Calculated properties

Within DD-r²SCAN, As on N's site next to Li on Ga's site in wurtzite GaN (space group P63mc) (in its lowest form at each charge) (remark: not checked against measurements) is found to have a lowest principal value of the elastic dipole (positive if it expands the crystal) (charge 0) of -3.5 eV, a middle principal value of the elastic dipole (positive if it expands the crystal) (charge 0) of 18.4 eV and a highest principal value of the elastic dipole (positive if it expands the crystal) (charge 0) of 22.3 eV.

Within binary-encounter-Bethe (BEB) theory on Hartree-Fock orbitals with an ωB97M-V threshold, gaseous NO3 (name: the neutral radical of the nitrato ligand) (remark: not checked against measurements; its ionization threshold is unsure) is found to have a total electron-impact ionization cross section at 15 eV of 0.103 Å².